[DFT-HSE06] Ba2Ag (P31m), Pd_Ag (site 1 of 2), 1 in 9: near-Fermi-level density of states (DOS, window half-width ≈ 0.4 eV) = 0.931 states/eV per atom
[DFT-r2SCAN] MnAu3Cu4 (Pmma), Zn_Mn, 1 in 4: near-Fermi-level density of states (DOS, window half-width ≈ 0.4 eV) = 0.318 states/eV per atom, spin polarization ratio near the Fermi energy = -10.76 %, cell spin magnetic moment = 12.9 μB, max. atomic spin moment ms = 4.219 μB
[DFT-PBEsol] L12 TaRh3, Sn_Rh, 1 in 24: near-Fermi-level density of states (DOS, window half-width ≈ 0.4 eV) = 0.556 states/eV per atom
[DFT-r2SCAN] MnCo2Sn (P4/mmm): near-Fermi-level density of states (DOS, window half-width ≈ 0.4 eV) = 0.732 states/eV per atom, spin polarization ratio near the Fermi energy = -11.42 %, max. atomic spin moment ms = 3.485 μB; vs observed: MnCo2Sn (L2_1, Fm-3m): ordered moment = 3.6 μB (for Mn)